Calculated properties

AlH2(iPr-amd) adsorbed on Al/Cu-terminated η2-CuAl(001) (axes b < c < a), iPr-amd: N,N'-diisopropylacetamidinate / rev-vdW-DF2 (remark: this method missed its lab check) / energy of adsorption (negative = exothermic) -2.16 eV / E_f (vs. Al(s), CH4(g), NH3(g), H2(g)) 4.06 eV
GaN(0001) with three F for every four top Ga atoms and adsorbed O2, coverage 0.95 × 10¹⁴ cm⁻², molecular state / HSE06-D3//r2SCAN+rVV10 (remark: not checked against measurements; the slab has an unscreened polarization field) / adsorption energy, defined as E(adsorbate/surface) − E(surface) − E(free adsorbate) 0.00 eV
SiCl3F adsorbed on Si/Ti-terminated C54-TiSi2(131) (axes a < b < c) / optB88-vdW//rev-vdW-DF2 (remark: the same calculation in rev-vdW-DF2 missed its lab check) / energy of adsorption (negative = exothermic) -0.84 eV / formation energy (gas-phase reference states: HF, SiH4, HCl, H2) -4.61 eV
Rh(EtCp)(chd) adsorbed on Rh(111) precovered with 7.6 CO per nm², 1.57 nm² cell, chd: 1,3-cyclohexadiene / rev-vdW-DF2 (remark: this method missed its lab check on clean surfaces) / energy of adsorption (negative = exothermic) -2.11 eV / adsorption energy penalty vs. the clean surface (positive = weaker binding) -0.61 eV